DFT results

When B1 NaH(001) surface (11.9 Å film) is calculated with r²SCAN+D3(BJ), the IP is 4.40 eV. We ran DFT-r2SCAN on a neutral H interstitial defect in Ag2SnSb (space group P21/m, no. 11) (32-atom cell) and found that its near-Fermi-level density of states (DOS, window half-width ≈ 0.4 eV) is 0.342 states/eV per atom. We ran DFT-HSE06 on Zn4As5P3 (space group P1, no. 1) and found that its m_e* is 0.47 m_e. We ran BEEF-vdW on the (001) surface of Y2PbTe4 (space group C2/m) (6.8 Å film) and found that its conduction band minimum below the vacuum level is 5.24 eV. When Ce2Pd2Cd(100) surface (space group P4/mbm, no. 127) (11.5 Å film) is calculated with DFT-PBEsol, the total magnetic moment per atom is 0.28 μ_B/atom. When Y2Ir3Ga (space group P63/mmc, no. 194) is calculated with DFT-r2SCAN, the volume per atom is 17.8 Å³ per atom. We ran DFT (LDA) on LiRhS2(10-10) surface (space group P-3m1, no. 164) (12.4 Å film) (remark: doubtful: it includes the strain energy of another functional's geometry) and found that its E_surf is 1.10 J/m^2. When ZrInSeS(11-20) surface (space group R3m, no. 160) (5.4 Å film) is calculated with optB86b-vdW (remark: doubtful: it includes the strain energy of another functional's geometry), the E_surf is 0.73 J/m^2. We ran optPBE-vdW on La3Co2Si2N3(100) surface (space group I4/mmm, no. 139) (7.5 Å film) and found that its work function is 3.14 eV. We ran DFT (LDA) on CdS(110) surface (space group P42/mnm, no. 136) (12.5 Å film) (remark: doubtful: it includes the strain energy of another functional's geometry) and found that its E_surf is 1.19 J/m^2. We ran MACE-MPA-0 (machine-learned potential) on Be3HgTeS3 (space group R3m, no. 160) and found that its enthalpy of formation is -0.52 eV per atom. We ran r²SCAN+rVV10 on Fe substituting for Cu in LaScCu4 (space group Cmmm, no. 65) (1 in 16) and found that its near-Fermi-level density of states (DOS, window half-width ≈ 0.4 eV) is 0.703 states/eV per atom, its spin polarization around the Fermi energy is -10.22 %, its total spin moment m_s of the cell is 1.864 Bohr magnetons and its maximum site-projected spin moment is 2.822 Bohr magnetons.